a-GeS2, reaction S-S + HCl → S-Cl + H-S of one molecule with one S-S bond, at one 2.06 Å bond picked for a low product, with the attacked S bonded to 1 S and 1 Ge, and the leaving S to 1 S and 1 Ge at an angle of 114° to the bond, at the transition state / r2SCAN+rVV10 (remark: a learned potential made the glass) / QTAIM charge of the attacked S center -0.08 e / Bader charge of the leaving sulfur -0.02 e / Bader charge of the chlorine from the molecule -0.62 e / partial charge (Bader) on the transferred H 0.12 e